DFT results

C2SZr3 (#194) was studied in anisotropic Eliashberg theory in r2SCAN, where its superconducting temperature by anisotropic Eliashberg theory in r2SCAN, with any correction for spin-orbit coupling equals 0.0 K.
Within DFT (r2SCAN), Mn9O16Zn3 (#115) (remark: the magnetic order is undecided) is found to have a net moment of 0.18 μB/atom.